1. cubic In$_2$O$_3$, complex formed by C replacing O and a vacant O site (C$_{\mathrm{O}}$–Va$_{\mathrm{O}}$), charge +1, spin 1/2, about C1 symmetry, nucleus: O with 4 In at 2.16 to 2.21 Å, 2.93 Å from the atom with the most spin: HSE06 (remark: this charge is never the stable one) smallest-magnitude principal value of the ¹⁷O hyperfine tensor -17.3 MHz, intermediate-magnitude principal value of the ¹⁷O hyperfine tensor -17.6 MHz, ¹⁷O A-tensor eigenvalue of largest magnitude -38.8 MHz, core spin-polarisation contribution to A$_{iso}$(¹⁷O) 5.69 MHz
2. α-quartz SiO$_2$ (space group P3$_2$21), Be replacing Si (Be$_{\mathrm{Si}}$), charge -1, spin 1/2, about C1 symmetry, nucleus: O with 1 Si at 1.62 Å and 1 Be at 1.64 Å, 2.27 Å from the atom with the most spin: HSE06 smallest-magnitude principal value of the ¹⁷O hyperfine tensor 13.3 MHz, intermediate-magnitude principal value of the ¹⁷O hyperfine tensor 13.9 MHz, ¹⁷O A-tensor eigenvalue of largest magnitude -211 MHz, core spin-polarisation contribution to A$_{iso}$(¹⁷O) 62.4 MHz
3. monoclinic HfO2 (space group P21/c), F on O's site next to interstitial F, charge +1, spin 1/2, on the O site with 3 Hf at a mean 2.08 Å, about C1 symmetry, nucleus: O with 3 Hf at 2.07 to 2.16 Å and 1 O at 2.22 Å, 2.22 Å from the atom with the most spin: HSE06 (remark: a lower, rearranged state exists) smallest-magnitude principal value of the ¹⁷O hyperfine tensor -19.9 MHz, intermediate-magnitude principal value of the ¹⁷O hyperfine tensor -20.9 MHz, ¹⁷O A-tensor eigenvalue of largest magnitude -128 MHz, core spin-polarisation contribution to A$_{iso}$(¹⁷O) 30.5 MHz
4. tetragonal HfSiO$_4$ (space group I4$_1$/amd), vacant Si site (Va$_{\mathrm{Si}}$), charge -1, spin 1/2, about C1 symmetry, nucleus: O with 1 Si at 1.63 Å and 2 Hf at 2.14 to 2.22 Å, 2.65 Å from the atom with the most spin: HSE06 smallest-magnitude principal value of the ¹⁷O hyperfine tensor -3.61 MHz, intermediate-magnitude principal value of the ¹⁷O hyperfine tensor -3.75 MHz, ¹⁷O A-tensor eigenvalue of largest magnitude -13.5 MHz, core spin-polarisation contribution to A$_{iso}$(¹⁷O) 2.35 MHz
5. α-Al2O3 (space group R-3c), vacancy of Al, charge -1, spin 1, about C1 symmetry, nucleus: O with 3 Al at 1.77 to 1.84 Å, 3.12 Å from the atom with the most spin: HSE06 smallest-magnitude principal value of the ¹⁷O hyperfine tensor -0.65 MHz, intermediate-magnitude principal value of the ¹⁷O hyperfine tensor -1.12 MHz, ¹⁷O A-tensor eigenvalue of largest magnitude -12.8 MHz, core spin-polarisation contribution to A$_{iso}$(¹⁷O) 3.29 MHz
6. β-Ga2O3 (space group C2/m), Cu on Ga's site, charge +1, spin 3/2, on the Ga site with 6 O at a mean 2.00 Å, about Cs symmetry, nucleus: O with 3 Ga at 1.86 to 2.08 Å and 1 Cu at 2.03 Å, 2.03 Å from the atom with the most spin, mean of 2 alike: HSE06 smallest-magnitude principal value of the ¹⁷O hyperfine tensor -7.97 MHz, intermediate-magnitude principal value of the ¹⁷O hyperfine tensor -8.03 MHz, ¹⁷O A-tensor eigenvalue of largest magnitude -31.3 MHz, core spin-polarisation contribution to A$_{iso}$(¹⁷O) 6.12 MHz
7. tetragonal SrTiO$_3$ (space group I4/mcm), oxygen–strontium divacancy (Va$_{\mathrm{O}}$–Va$_{\mathrm{Sr}}$), charge +1, spin 1/2, on the O site with 4 Sr and 2 Ti at a mean 2.49 Å, about C1 symmetry, nucleus: O with 2 Ti at 1.95 to 1.98 Å and 2 Sr at 2.60 to 2.67 Å, 2.89 Å from the atom with the most spin, mean of 2 alike: HSE06 (remark: this charge is never the stable one; some of the distortion may be the host's own) smallest-magnitude principal value of the ¹⁷O hyperfine tensor -0.54 MHz, intermediate-magnitude principal value of the ¹⁷O hyperfine tensor -0.58 MHz, ¹⁷O A-tensor eigenvalue of largest magnitude -13.0 MHz, core spin-polarisation contribution to A$_{iso}$(¹⁷O) 3.51 MHz
8. 4H-SiC, O at an interstitial site (O$_{\mathrm{i}}$), 4H polytype, charge -1, spin 1/2, about Cs symmetry, nucleus: O with 1 C at 1.41 Å and 2 Si at 1.63 to 2.01 Å, part of the defect, 1.63 Å from the atom with the most spin: HSE06 (remark: this charge is never the stable one; probably depends on the cell's size) smallest-magnitude principal value of the ¹⁷O hyperfine tensor -41.1 MHz, intermediate-magnitude principal value of the ¹⁷O hyperfine tensor -41.2 MHz, ¹⁷O A-tensor eigenvalue of largest magnitude -42.2 MHz, core spin-polarisation contribution to A$_{iso}$(¹⁷O) -0.94 MHz
9. monoclinic ordered Hf$_{0.5}$Zr$_{0.5}$O$_2$ (space group Pc), Al replacing Zr (Al$_{\mathrm{Zr}}$), polar orthorhombic phase, Hf and Zr in alternate (001) planes, charge +1, spin 1, about C1 symmetry, nucleus: O with 1 Al at 2.03 Å and 2 Hf at 2.17 to 2.32 Å, with the most spin, mean of 2 alike: HSE06 (remark: a lower, rearranged state exists) smallest-magnitude principal value of the ¹⁷O hyperfine tensor 36.1 MHz, intermediate-magnitude principal value of the ¹⁷O hyperfine tensor 37.4 MHz, ¹⁷O A-tensor eigenvalue of largest magnitude -148 MHz, core spin-polarisation contribution to A$_{iso}$(¹⁷O) 52.9 MHz
10. anatase TiO$_2$ (space group I4$_1$/amd), vacant Ti site (Va$_{\mathrm{Ti}}$), charge -1, spin 1/2, about Cs symmetry, nucleus: O with 2 Ti at 1.79 to 1.82 Å, 2.62 Å from the atom with the most spin, mean of 2 alike: HSE06 (remark: this charge is never the stable one; the state is in doubt) smallest-magnitude principal value of the ¹⁷O hyperfine tensor -3.58 MHz, intermediate-magnitude principal value of the ¹⁷O hyperfine tensor -3.71 MHz, ¹⁷O A-tensor eigenvalue of largest magnitude -7.95 MHz, core spin-polarisation contribution to A$_{iso}$(¹⁷O) 0.85 MHz
11. MgO, vacant Mg site (Va$_{\mathrm{Mg}}$), charge +1, spin 3/2, about C2v symmetry, nucleus: O with 5 Mg at 2.01 to 2.05 Å, 3.07 Å from the atom with the most spin: HSE06 (remark: HSE06, which gave the structure, may spread the hole too far) smallest-magnitude principal value of the ¹⁷O hyperfine tensor 1.58 MHz, intermediate-magnitude principal value of the ¹⁷O hyperfine tensor -1.97 MHz, ¹⁷O A-tensor eigenvalue of largest magnitude -3.25 MHz, core spin-polarisation contribution to A$_{iso}$(¹⁷O) 2.19 MHz
12. tetragonal ZrSiO$_4$ (space group I4$_1$/amd), vacant Zr site (Va$_{\mathrm{Zr}}$), charge -3, spin 1/2, about Cs symmetry, nucleus: O with 1 Si at 1.61 Å and 2 Zr at 2.15 to 2.30 Å, 2.73 Å from the atom with the most spin, mean of 2 alike: HSE06 (remark: this charge is never the stable one; the state is in doubt) smallest-magnitude principal value of the ¹⁷O hyperfine tensor 3.06 MHz, intermediate-magnitude principal value of the ¹⁷O hyperfine tensor 3.25 MHz, ¹⁷O A-tensor eigenvalue of largest magnitude -9.95 MHz, core spin-polarisation contribution to A$_{iso}$(¹⁷O) 3.38 MHz